At the MACE-MPA-0 (machine-learned potential) level, Pd2AuBi4 in R-3m shows a lowest ω_opt(Γ) (< 0 if imaginary) of 36.11 cm⁻¹.
According to SevenNet-l3i5 (machine-learned potential), LaCoZn in P-62m has a lowest ω_opt(Γ) (< 0 if imaginary) of 21.78 cm⁻¹.
According to PET-MAD-S 1.6 (machine-learned potential), Al3AuY4 in P4/mmm has a lowest ω_opt(Γ) (< 0 if imaginary) of 55.69 cm⁻¹.
At the MACE-MPA-0 (machine-learned potential) level, Pb3MgS3Se in Cm shows a lowest ω_opt(Γ) (< 0 if imaginary) of 38.54 cm⁻¹.